- PtSnO4 (P-421m): DFT-r2SCAN volumetric mass density 9.10 g/cm3, E<sub>hull</sub> (compound itself excluded from the hull) 21 meV atom⁻¹, crystal binding energy relative to isolated atoms 4.61 eV per atom
- laitakarite (Bi<sub>4</sub>Se<sub>2</sub>S): optB86b-vdW volumetric mass density 8.19 g/cm3, E<sub>hull</sub> (compound itself excluded from the hull) 9 meV atom⁻¹, density of states at the Fermi level 0.10 per eV per atom; vs experiment: density 8.28 g/cm³ (laitakarite)